Calculated properties

Task: estimate the PET-OMAD-S (machine-learned potential) result for In2AlPSb2 (I-4m2) (remark: without LO-TO splitting).
Answer: top zone-centre optical mode 321 cm^-1